Relaxed structures from a DFT study of an O vacancy near the interface of orthorhombic HfO2(100) on amorphous SiO2

They can include metastable forms and reference structures, such as a clean host or a free molecule. Learned potentials proposed many of the starting structures, and made any amorphous part.

A periodic cell (Hf50O173Si37, charge +1, net moment 1 μB), relaxed in r2SCAN:
260
Lattice="11.2608 0 0 0.0512 11.2991 0 0 0 25.829" pbc="T T T"
O 9.639 7.895 0.018
O 11.116 10.194 0.03
O 6.692 1.319 0.109
O 2.963 5.989 0.062
O 4.959 7.687 0.213
O 9.184 2.128 0.263
O 5.222 4.251 0.288
O 0.408 6.784 0.305
O 7.254 8.882 0.304
O 2.398 10.915 0.365
Hf 2.324 1.815 0.954
Hf 1.232 5.047 1.03
Hf 9.231 4.107 1.053
Hf 3.533 9.288 1.052
Hf 11.243 8.555 1.192
Hf 6.755 10.767 1.211
Hf 4.654 5.894 1.257
Hf 10.377 0.604 1.449
Hf 5.756 2.772 1.398
Hf 8.19 7.368 1.403
O 4.146 1.614 1.815
O 8.684 10.777 1.802
O 10.961 3.789 1.905
O 6.549 6.248 1.899
O 1.855 8.446 1.879
O 7.584 3.359 2.242
O 0.884 1.076 2.448
O 5.316 10.047 2.367
O 2.024 3.33 2.492
O 3.096 5.54 2.508
O 8.862 5.579 2.605
O 4.153 7.842 2.621
O 9.879 7.907 2.555
O 6.406 1.029 2.712
O 10.943 10.209 2.663
O 9.723 1.724 3.046
O 5.214 4.078 2.972
O 0.704 6.168 2.953
O 7.491 8.595 3.018
O 2.996 10.675 3.012
Hf 4.552 0.493 3.634
Hf 7.021 5.116 3.625
Hf 2.413 7.314 3.61
Hf 0.269 2.838 3.661
Hf 9.208 9.644 3.73
Hf 5.636 8.546 3.946
Hf 7.895 1.791 3.998
Hf 3.385 4.069 3.996
Hf 10.258 6.296 4.04
Hf 1.238 10.821 3.981
O 3.49 1.978 4.474
O 10.309 4.234 4.526
O 5.786 6.493 4.468
O 1.226 8.748 4.482
O 8.055 11.07 4.522
O 0.487 1.271 5.015
O 7.259 3.54 4.966
O 5.037 10.302 5.006
O 2.734 5.797 5.054
O 9.517 8.069 5.058
O 1.654 3.531 5.225
O 8.409 5.799 5.199
O 3.905 8.048 5.223
O 10.658 10.334 5.25
O 6.134 1.287 5.303
O 9.112 2.014 5.722
O 4.646 4.247 5.697
O 0.172 6.516 5.732
O 6.909 8.79 5.675
O 2.456 11.045 5.697
Hf 2.287 1.79 6.284
Hf 9.053 4.067 6.277
Hf 4.542 6.321 6.262
Hf 0.056 8.603 6.274
Hf 6.807 10.852 6.282
Hf 10.299 0.628 6.612
Hf 5.803 2.864 6.645
Hf 8.065 7.396 6.595
Hf 3.625 9.633 6.607
Hf 1.337 5.111 6.657
O 6.378 6.198 7.095
O 1.9 8.517 7.115
O 4.098 1.726 7.182
O 10.878 3.952 7.155
O 8.625 10.777 7.151
O 0.817 1.123 7.58
O 9.852 7.922 7.627
O 5.381 10.195 7.64
O 7.582 3.419 7.664
O 3.125 5.638 7.652
O 8.732 5.654 7.812
O 4.253 7.934 7.828
O 10.98 10.17 7.803
O 6.484 1.144 7.941
O 1.969 3.369 7.911
O 0.752 6.225 8.343
O 7.482 8.516 8.324
O 9.718 1.735 8.403
O 5.217 3.928 8.408
O 3.053 10.771 8.358
Hf 0.171 2.871 8.937
Hf 6.906 5.189 8.891
Hf 2.489 7.395 8.864
Hf 9.172 9.697 8.87
Hf 4.716 0.631 8.951
Hf 1.208 10.78 9.14
Hf 10.153 6.393 9.17
Hf 7.883 1.908 9.33
Hf 3.4 4.011 9.342
Hf 5.664 8.661 9.285
O 1.193 8.723 9.633
O 5.658 6.562 9.664
O 10.253 4.322 9.801
O 8.203 11.204 9.921
O 3.495 1.941 9.965
O 0.602 1.215 10.094
O 2.708 5.807 10.228
O 9.545 8.135 10.212
O 5.11 10.422 10.241
O 10.647 10.338 10.333
O 7.257 3.692 10.372
O 8.358 5.948 10.369
O 3.852 8.158 10.502
O 6.134 1.441 10.595
O 1.577 3.526 10.594
O 6.953 8.91 10.944
O 4.616 4.278 11.038
O 11.244 6.538 11
O 9.094 2.19 11.13
O 2.233 10.806 11.1
Hf 4.43 6.376 11.422
Hf 0.118 8.633 11.419
Hf 2.155 1.544 11.498
Hf 8.991 4.256 11.47
Hf 9.955 0.409 11.661
Hf 6.695 10.917 11.65
Hf 1.22 5.259 11.834
Hf 8.198 7.532 11.826
Hf 5.878 3.033 12.098
O 6.346 6.333 12.133
O 1.81 8.199 12.272
Hf 3.331 9.471 12.295
O 10.807 3.981 12.473
O 8.435 11.026 12.548
O 0.279 1.478 12.601
O 2.999 5.792 12.81
O 3.466 0.99 12.925
O 9.863 8.16 12.86
O 10.973 10.286 12.903
O 8.753 5.783 12.952
O 6.079 1.252 13.108
O 4.592 7.721 13.138
O 5.166 10.342 13.063
O 1.9 3.275 13.219
O 7.452 3.782 13.192
Si 0.283 2.88 13.384
O 7.266 8.239 13.525
O 4.533 3.408 13.571
Si 6.073 7.199 13.551
Si 4.778 0.5 13.763
O 0.788 5.836 13.754
Si 10.312 9.262 13.993
Si 7.797 5.131 14.119
O 2.705 9.847 14.157
Si 2.268 6.111 14.304
Si 3.152 3.495 14.364
O 6.456 5.976 14.591
O 11.021 2.726 14.85
O 0.313 8.698 14.813
O 9.178 9.624 15.085
O 2.875 4.87 15.155
O 2.542 7.425 15.176
Si 1.882 8.912 15.172
O 4.736 0.665 15.389
O 2.826 2.327 15.443
O 8.693 4.973 15.447
O 0.385 0.314 15.941
Si 11.044 1.789 16.165
Si 4.066 1.819 16.351
O 9.468 7.37 16.395
O 9.484 1.604 16.537
O 5.008 3.15 16.502
Si 9.173 8.962 16.581
Si 9.388 5.783 16.681
O 1.798 9.53 16.689
O 10.789 5.041 17.021
Si 0.562 10.483 17.124
O 0.567 2.649 17.287
O 7.454 3.094 17.261
O 7.744 9.183 17.363
O 10.41 9.686 17.366
Si 5.996 3.598 17.702
Si 8.662 2.191 17.791
O 3.647 1.406 17.871
Si 11.052 3.829 18.081
O 6.048 5.178 18.083
O 8.597 5.581 18.059
O 0.813 0.033 18.475
O 8.046 0.942 18.593
O 9.694 3.114 18.651
Si 7.044 8.942 18.833
Si 7.291 5.831 18.934
O 5.53 2.785 19.021
O 5.436 9.125 19.142
O 7.252 7.401 19.212
Si 4.226 1.885 19.332
O 0.679 4.34 19.305
O 1.275 6.926 19.666
Si 8.406 0.106 19.919
O 7.798 9.939 19.862
Si 0.32 10.977 19.954
O 9.981 0.003 20.102
O 0.547 9.4 20.072
O 4.693 0.588 20.151
Si 1.146 5.456 20.339
O 3.276 2.7 20.388
O 7.435 5.095 20.36
O 3.079 8.748 20.421
Si 1.539 8.255 20.56
Si 4.69 8.835 20.573
O 2.596 5.13 20.945
O 1.011 0.517 21.108
O 7.861 0.952 21.158
O 5.05 4.43 21.189
O 5.246 7.487 21.288
Si 3.551 3.945 21.427
Si 6.563 4.677 21.643
O 0.142 5.537 21.615
Si 4.677 0.216 21.73
O 5.071 9.949 21.697
O 1.044 7.952 22.082
O 7.188 3.323 22.234
O 3.253 0.45 22.401
Si 7.197 1.732 22.362
Si 1.681 0.697 22.548
O 5.724 1.112 22.584
O 6.525 5.821 22.795
Si 0.439 6.615 22.79
Si 5.503 7.078 22.832
O 3.387 3.695 23.037
O 1.401 2.162 23.189
O 4.104 6.758 23.56
O 1.18 10.904 23.633
O 8.151 1.496 23.658
O 10.354 6.721 23.675
O 6.218 8.253 23.724
O 1.627 6.204 23.798
Si 2.539 2.868 24.147
Si 2.841 6.963 24.569
O 3.334 1.756 24.995
O 2.664 8.475 25.128
Si 8.162 1.219 25.207
Si 5.905 8.713 25.219
Si 1.085 11.052 25.219
Si 10.176 6.372 25.257
O 1.907 3.573 25.549
O 10.717 4.779 25.549
O 5.235 10.156 25.574
O 0.5 1.219 25.752
O 8.606 5.773 25.824

A periodic cell (Hf50O173Si37, charge +2), relaxed in r2SCAN:
260
Lattice="11.2608 0 0 0.0512 11.2991 0 0 0 25.829" pbc="T T T"
O 3 5.961 0.043
O 6.575 1.377 0.075
O 9.152 2.331 0.144
O 9.7 7.962 0.089
O 4.982 7.659 0.152
O 7.269 8.851 0.155
O 11.274 10.113 0.213
O 5.331 4.348 0.275
O 0.468 6.861 0.275
O 2.509 10.931 0.338
O 8.619 11.24 0.468
Hf 3.536 9.212 0.898
Hf 2.344 1.804 0.979
Hf 9.222 4.19 1.029
Hf 1.237 5.071 0.961
Hf 6.639 10.67 1.162
Hf 10.386 0.638 1.345
Hf 5.769 2.813 1.339
Hf 4.643 5.906 1.302
Hf 8.16 7.433 1.353
Hf 11.215 8.471 1.41
O 4.157 1.729 1.872
O 10.955 3.911 1.918
O 1.878 8.63 1.905
O 6.51 6.462 1.998
O 7.532 3.414 2.243
O 5.08 10.09 2.261
O 0.837 1.069 2.424
O 1.996 3.316 2.493
O 2.961 5.573 2.471
O 8.808 5.604 2.598
O 4.142 7.808 2.563
O 6.468 0.954 2.655
O 9.67 7.936 2.682
O 7.433 9.201 2.673
O 10.54 10.315 2.677
O 9.655 1.773 2.907
O 5.162 4.25 2.914
O 0.608 6.448 2.857
O 2.914 10.889 3.149
Hf 4.532 0.566 3.627
Hf 0.234 2.845 3.622
Hf 7 5.173 3.637
Hf 2.397 7.372 3.595
Hf 5.599 8.62 3.852
Hf 7.879 1.872 3.958
Hf 3.352 4.11 3.982
Hf 9.068 9.568 3.999
Hf 1.138 10.853 3.987
Hf 10.235 6.287 4.053
O 1.157 8.791 4.445
O 3.518 2.063 4.512
O 10.299 4.254 4.506
O 5.838 6.631 4.492
O 8.129 11.222 4.529
O 0.429 1.295 4.996
O 7.224 3.592 4.957
O 2.734 5.853 5.023
O 5.087 10.325 4.955
O 1.622 3.565 5.204
O 8.392 5.816 5.201
O 9.573 8.003 5.155
O 3.905 8.131 5.151
O 6.11 1.344 5.261
O 10.63 10.32 5.319
O 7.172 8.901 5.402
O 9.114 2.077 5.691
O 4.654 4.328 5.663
O 0.206 6.517 5.706
O 2.392 11.079 5.713
Hf 4.529 6.384 6.242
Hf 6.811 10.94 6.249
Hf 2.268 1.824 6.277
Hf 9.044 4.089 6.285
Hf 0.073 8.603 6.323
Hf 10.27 0.67 6.618
Hf 5.777 2.919 6.627
Hf 8.061 7.408 6.621
Hf 3.609 9.693 6.588
Hf 1.339 5.131 6.664
O 6.362 6.255 7.089
O 1.925 8.536 7.092
O 8.613 10.815 7.15
O 4.08 1.761 7.168
O 10.867 3.994 7.158
O 0.795 1.161 7.571
O 7.563 3.457 7.646
O 3.127 5.677 7.634
O 5.388 10.226 7.569
O 9.848 7.94 7.654
O 8.716 5.689 7.814
O 4.255 7.975 7.788
O 10.971 10.197 7.825
O 6.479 1.182 7.903
O 1.964 3.396 7.906
O 7.455 8.57 8.249
O 0.749 6.266 8.33
O 3.054 10.795 8.346
O 9.701 1.776 8.387
O 5.204 3.955 8.392
Hf 4.714 0.668 8.934
Hf 0.168 2.892 8.94
Hf 6.895 5.208 8.897
Hf 2.499 7.419 8.865
Hf 9.169 9.723 8.876
Hf 1.207 10.803 9.147
Hf 10.154 6.407 9.188
Hf 7.872 1.93 9.33
Hf 5.656 8.682 9.27
Hf 3.395 4.027 9.352
O 1.186 8.741 9.618
O 5.652 6.588 9.65
O 10.253 4.339 9.808
O 8.191 11.228 9.905
O 3.489 1.957 9.958
O 0.599 1.239 10.088
O 2.702 5.827 10.219
O 9.534 8.155 10.21
O 5.12 10.444 10.195
O 10.641 10.36 10.344
O 7.255 3.71 10.361
O 8.355 5.96 10.373
O 3.852 8.181 10.477
O 6.123 1.462 10.569
O 1.579 3.542 10.599
O 6.958 8.919 10.905
O 4.619 4.298 11.027
O 11.24 6.552 11.002
O 9.083 2.198 11.128
O 2.221 10.819 11.095
Hf 4.421 6.396 11.419
Hf 0.114 8.65 11.422
Hf 2.15 1.558 11.505
Hf 8.986 4.266 11.482
Hf 6.69 10.928 11.628
Hf 9.95 0.418 11.682
Hf 1.211 5.268 11.848
Hf 8.194 7.543 11.831
Hf 5.871 3.047 12.101
O 6.337 6.344 12.125
O 1.812 8.201 12.253
Hf 3.321 9.486 12.304
O 10.801 3.98 12.492
O 8.421 11.022 12.538
O 0.279 1.482 12.598
O 3.003 5.787 12.806
O 3.464 0.981 12.917
O 9.87 8.154 12.858
O 10.959 10.285 12.922
O 8.746 5.792 12.961
O 5.17 10.346 13.034
O 6.077 1.256 13.083
O 4.585 7.734 13.124
O 1.894 3.265 13.236
O 7.445 3.793 13.186
Si 0.276 2.874 13.405
Si 6.066 7.21 13.545
O 7.253 8.259 13.506
O 4.527 3.401 13.564
Si 4.784 0.499 13.752
O 0.798 5.833 13.765
Si 10.322 9.238 14.012
Si 7.793 5.135 14.132
O 2.709 9.845 14.158
Si 2.283 6.099 14.31
Si 3.153 3.478 14.378
O 6.455 5.993 14.587
O 0.339 8.674 14.803
O 11.005 2.676 14.862
O 9.192 9.553 15.12
O 2.885 4.858 15.16
O 2.576 7.416 15.165
Si 1.903 8.895 15.177
O 4.751 0.653 15.375
O 2.844 2.309 15.455
O 8.677 4.941 15.46
O 0.396 0.261 15.949
Si 11.044 1.732 16.179
Si 4.08 1.788 16.364
O 9.534 7.292 16.415
O 5.025 3.113 16.541
O 9.49 1.534 16.571
Si 9.225 8.878 16.614
Si 9.402 5.711 16.709
O 1.833 9.496 16.694
O 10.794 4.949 17.034
Si 0.594 10.439 17.14
O 0.583 2.579 17.297
O 7.47 3.019 17.312
O 7.808 9.05 17.422
O 10.456 9.623 17.384
Si 8.678 2.113 17.839
Si 6.014 3.522 17.76
O 3.652 1.338 17.87
Si 11.07 3.75 18.106
O 8.615 5.509 18.088
O 6.076 5.091 18.182
O 0.907 11.279 18.493
O 8.067 0.868 18.653
O 9.719 3.034 18.688
Si 7.12 8.819 18.895
Si 7.341 5.718 19.023
O 5.538 2.67 19.051
O 5.505 9.005 19.134
Si 4.222 1.784 19.346
O 0.707 4.259 19.324
O 7.335 7.289 19.342
O 1.307 6.841 19.651
O 7.844 9.852 19.912
Si 8.45 0.022 19.968
O 0.574 9.312 20.049
Si 0.362 10.894 19.965
O 10.08 11.228 20.115
O 4.656 0.474 20.164
Si 1.194 5.381 20.342
O 3.274 2.605 20.404
O 7.498 4.905 20.417
O 3.117 8.672 20.355
Si 1.586 8.179 20.523
Si 4.723 8.72 20.541
O 2.663 5.062 20.92
O 1.064 0.396 21.14
O 7.945 0.856 21.234
O 5.238 7.343 21.238
O 5.12 4.226 21.257
Si 3.579 3.852 21.428
O 0.189 5.485 21.623
Si 4.694 0.088 21.738
Si 6.635 4.485 21.715
O 5.095 9.822 21.681
O 1.14 7.889 22.067
O 7.262 3.162 22.408
O 3.293 0.311 22.473
Si 7.254 1.549 22.477
Si 1.719 0.571 22.584
O 5.751 0.972 22.587
O 6.561 5.699 22.797
Si 0.473 6.587 22.776
Si 5.524 6.941 22.773
O 3.354 3.659 23.039
O 1.443 2.034 23.234
O 4.129 6.633 23.517
O 6.217 8.159 23.626
O 10.393 6.796 23.663
O 1.191 10.79 23.677
O 8.128 1.113 23.793
O 1.628 6.123 23.805
Si 2.543 2.827 24.157
Si 2.875 6.88 24.509
O 2.715 8.414 25.027
O 3.409 1.816 25.064
Si 5.919 8.652 25.101
Si 10.216 6.467 25.246
Si 1.142 10.969 25.258
Si 8.109 1.252 25.37
O 1.854 3.543 25.542
O 10.71 4.867 25.541
O 5.264 10.115 25.48
O 0.523 1.161 25.726
O 8.605 5.881 25.81

A periodic cell (Hf50O173Si37, charge -2), relaxed in r2SCAN:
260
Lattice="11.2608 0 0 0.0512 11.2991 0 0 0 25.829" pbc="T T T"
O 6.708 1.025 0.117
O 3.05 5.958 0.087
O 11.297 10.068 0.149
O 0.578 6.847 0.199
O 5.094 7.558 0.177
O 9.776 7.928 0.156
O 7.363 8.826 0.223
O 5.234 4.187 0.31
O 2.575 10.879 0.331
Hf 2.388 1.793 0.928
Hf 3.681 9.234 0.942
Hf 9.185 4.172 1.097
Hf 1.304 5.082 1.073
Hf 6.837 10.653 1.241
Hf 6.029 2.715 1.282
Hf 4.722 5.793 1.322
Hf 10.363 0.556 1.364
Hf 0.083 8.431 1.425
O 10.478 2.691 1.479
Hf 8.23 7.393 1.451
O 4.249 1.704 1.772
O 8.755 10.59 1.788
O 6.592 6.233 1.931
O 2.032 8.586 1.859
O 1.925 3.353 2.345
O 5.273 10.081 2.329
O 0.961 1.017 2.419
O 7.654 3.319 2.51
O 3.055 5.555 2.526
O 8.791 5.582 2.618
O 4.267 7.813 2.6
O 6.492 0.994 2.711
O 9.823 7.859 2.702
O 11.014 10.146 2.708
O 0.774 6.62 2.775
O 5.219 4.148 2.95
O 7.437 8.678 2.989
O 3.031 10.784 3.125
O 9.676 1.301 3.261
Hf 0.088 2.791 3.367
Hf 4.583 0.569 3.583
Hf 2.504 7.432 3.589
Hf 7.007 5.12 3.688
Hf 9.237 9.705 3.724
Hf 10.418 5.931 3.806
Hf 3.356 4.092 3.975
Hf 5.648 8.609 3.957
Hf 1.238 10.914 3.975
Hf 7.895 1.784 4.067
O 3.48 2.035 4.454
O 10.121 3.986 4.528
O 5.789 6.534 4.505
O 1.293 8.811 4.521
O 7.962 11.007 4.575
O 0.486 1.384 5.004
O 2.74 5.872 5.036
O 5.025 10.361 5.004
O 7.197 3.587 5.103
O 1.654 3.622 5.206
O 8.464 5.823 5.203
O 3.906 8.106 5.222
O 9.409 8.274 5.205
O 6.101 1.318 5.32
O 10.699 10.402 5.251
O 0.121 6.47 5.617
O 4.601 4.279 5.698
O 6.801 8.771 5.751
O 2.42 11.115 5.762
O 8.997 1.991 5.861
Hf 2.239 1.87 6.227
Hf 4.541 6.361 6.241
Hf 11.276 8.602 6.182
Hf 9.01 4.085 6.302
Hf 6.787 10.86 6.281
Hf 10.306 0.66 6.577
Hf 5.782 2.9 6.643
Hf 1.33 5.148 6.611
Hf 8.095 7.418 6.554
Hf 3.585 9.68 6.575
O 6.362 6.187 7.109
O 1.874 8.519 7.118
O 4.061 1.767 7.192
O 10.862 3.985 7.158
O 8.61 10.804 7.184
O 0.798 1.175 7.584
O 3.113 5.669 7.649
O 5.334 10.227 7.648
O 7.559 3.444 7.741
O 9.872 7.929 7.675
O 8.714 5.685 7.837
O 4.239 7.964 7.834
O 10.975 10.19 7.783
O 1.951 3.411 7.914
O 6.461 1.167 7.96
O 0.733 6.25 8.332
O 5.194 3.966 8.427
O 7.479 8.549 8.351
O 3.031 10.78 8.388
O 9.713 1.76 8.459
Hf 2.462 7.424 8.825
Hf 9.176 9.716 8.839
Hf 4.676 0.658 8.92
Hf 0.152 2.899 8.915
Hf 6.89 5.225 8.883
Hf 1.177 10.812 9.107
Hf 10.142 6.428 9.165
Hf 7.863 1.938 9.322
Hf 3.377 4.049 9.315
Hf 5.65 8.695 9.258
O 1.182 8.748 9.646
O 5.64 6.599 9.681
O 10.245 4.346 9.826
O 3.483 1.973 9.978
O 8.21 11.227 9.965
O 0.61 1.243 10.088
O 2.692 5.837 10.229
O 9.531 8.165 10.243
O 5.107 10.453 10.236
O 10.642 10.366 10.328
O 7.236 3.724 10.402
O 8.346 5.977 10.385
O 3.837 8.193 10.524
O 6.122 1.472 10.602
O 1.56 3.553 10.612
O 4.595 4.304 11.049
O 11.242 6.566 11.006
O 6.922 8.925 10.974
O 2.22 10.828 11.109
O 9.061 2.216 11.164
Hf 4.421 6.401 11.412
Hf 0.107 8.664 11.408
Hf 2.138 1.567 11.481
Hf 8.98 4.278 11.467
Hf 9.902 0.424 11.644
Hf 6.687 10.941 11.63
Hf 1.204 5.273 11.82
Hf 8.182 7.555 11.822
Hf 5.867 3.056 12.068
O 6.338 6.333 12.147
O 1.79 8.234 12.298
Hf 3.32 9.492 12.255
O 10.786 3.998 12.504
O 0.247 1.488 12.59
O 8.413 11.035 12.581
O 2.98 5.801 12.805
O 3.442 1.013 12.936
O 9.857 8.164 12.874
O 10.946 10.309 12.907
O 8.742 5.798 12.966
O 5.147 10.356 13.046
O 6.062 1.272 13.102
O 1.877 3.271 13.244
O 7.433 3.787 13.208
O 4.584 7.717 13.156
Si 0.26 2.878 13.386
O 4.523 3.419 13.579
Si 6.065 7.198 13.558
O 7.259 8.237 13.553
Si 4.762 0.512 13.741
O 0.773 5.846 13.762
Si 10.307 9.271 13.99
Si 7.785 5.134 14.116
O 2.723 9.861 14.159
Si 2.257 6.114 14.292
Si 3.141 3.499 14.362
O 6.452 5.98 14.611
O 0.316 8.729 14.821
O 11.003 2.689 14.859
O 9.183 9.6 15.113
O 2.862 4.876 15.155
O 2.535 7.425 15.172
Si 1.895 8.919 15.151
O 4.738 0.662 15.376
O 8.688 4.954 15.448
O 2.835 2.343 15.467
O 0.404 0.284 15.953
Si 11.053 1.754 16.171
Si 4.082 1.81 16.343
O 9.522 7.328 16.404
O 5.039 3.13 16.514
O 9.505 1.541 16.587
Si 9.211 8.916 16.593
Si 9.408 5.741 16.674
O 1.828 9.508 16.688
O 10.804 4.987 17.019
Si 0.592 10.45 17.134
O 0.582 2.61 17.294
O 7.489 3.045 17.285
O 7.784 9.092 17.396
O 10.441 9.649 17.38
Si 6.028 3.55 17.72
Si 8.687 2.141 17.839
O 3.679 1.366 17.861
Si 11.076 3.79 18.093
O 6.084 5.126 18.117
O 8.627 5.539 18.058
O 0.904 11.294 18.486
O 8.061 0.915 18.667
O 9.723 3.076 18.678
Si 7.091 8.853 18.87
O 5.568 2.714 19.021
Si 7.341 5.751 18.973
O 5.479 9.018 19.151
Si 4.263 1.813 19.331
O 0.706 4.303 19.311
O 7.323 7.319 19.283
O 1.309 6.867 19.674
O 7.828 9.874 19.88
Si 8.439 0.042 19.972
O 0.603 9.333 20.04
Si 0.363 10.912 19.966
O 4.73 0.509 20.136
O 10.07 11.216 20.074
O 3.31 2.633 20.372
O 7.502 4.946 20.356
Si 1.216 5.399 20.354
O 3.124 8.664 20.436
Si 1.577 8.193 20.575
Si 4.736 8.742 20.595
O 2.704 5.077 20.861
O 1.028 0.423 21.143
O 5.136 4.28 21.223
O 7.938 0.831 21.251
O 5.294 7.388 21.285
Si 3.605 3.873 21.418
O 0.244 5.466 21.65
Si 4.72 0.146 21.727
Si 6.658 4.522 21.672
O 5.125 9.877 21.686
O 1.056 7.905 22.083
O 7.302 3.189 22.278
O 3.285 0.372 22.363
Si 7.278 1.592 22.491
Si 1.716 0.606 22.589
O 5.754 1.048 22.569
O 6.64 5.72 22.757
Si 0.517 6.556 22.835
Si 5.597 6.957 22.826
O 3.362 3.661 23.002
O 1.419 2.091 23.159
O 4.22 6.586 23.552
O 10.443 6.654 23.727
O 6.31 8.152 23.67
O 1.268 10.791 23.661
O 8.157 1.248 23.781
O 1.758 6.14 23.755
Si 2.526 2.84 24.138
Si 2.965 6.877 24.566
O 3.364 1.739 24.94
O 2.852 8.418 25.018
Si 6.008 8.603 25.179
Si 10.279 6.428 25.348
Si 1.197 10.936 25.268
Si 8.275 1.493 25.395
O 1.911 3.572 25.502
O 5.314 10.03 25.511
O 0.612 1.118 25.698
O 7.925 3.09 25.755
O 10.784 4.819 25.769
O 8.684 5.889 25.816
